First-principles data

crystal & symmetry & system & method & remark & result \\
\hline
InSiTe3 & P-31m, No. 162 & - & PBEsol+D3(BJ) & - & calculated widest gap near the Fermi level 0.365 eV; calculated gap between filled and empty levels 0.365 eV \\
GaAuCa & Imm2, No. 44 & - & PET-OMat-S (machine-learned potential) & - & formation energy -0.73 eV/atom \\
B6P2AsSb3 & P3m1, No. 156 & neutral missing B atom (next to 3 As and 1 Sb), 48 atoms per supercell & r²SCAN & doubtful: the moment doesn't fit the electron count, so bands are partly filled on this k-mesh & net spin moment of the cell 1.312 μB; largest spin moment on one atom 0.101 μB \\
W3Ta2C5 & Amm2, No. 38 & - & LDA & - & density of states within about 0.4 eV of the Fermi level 0.498 states/eV per atom \\
aluminum vanadate (AlVO4) & Cmcm, No. 63 & - & MACE-MPA-0 (machine-learned potential) & - & elastic Debye temperature 623.3 K \\
Ga4AsSb3 & P-4m2, No. 115 & neutral missing Sb atom (site 1 of 2), 32-atom cell, chemical potentials of the pure elements & PBEsol & - & formation energy 2.68 eV \\
AgPt3Ca2Ge4 & P-4m2, No. 115 & neutral missing Pt atom (5-fold site), 30-atom cell, chemical potentials of the pure elements & r2SCAN+D3(BJ) & - & formation energy 2.17 eV \\
Al2Zn2Sm & I4/mmm, No. 139 & - & r²SCAN & not the ground state & net magnetic moment 1.15 μB/atom \\
Au5ScY4 & P4/mmm, No. 123 & (110) surface plane, film thickness 9.9 Å & PBEsol & - & work function 3.41 eV \\
Pd8GaTe2 & P-1 & - & PET-OMAD-S (machine-learned potential) & - & lowest optical phonon at the zone centre (negative if imaginary) 30.62 cm⁻¹ \\
Ni5Pt4 & I4/mmm, No. 139 & - & PBEsol & - & transverse speed of sound in a polycrystal 2.502 km/s; elastic Debye temperature 358.8 K \\
Bi2V3Hf & Cmcm, No. 63 & - & PBEsol & - & volume 19.7 Å³/atom \\